First-principles data

Hf2Ni2Pd (space group P4/mbm) / DFT-r2SCAN / colour CIELAB (L*): 78 / colour CIELAB (a*): 0.00 / colour CIELAB (b*): 8 / colour CIELAB (C*): 8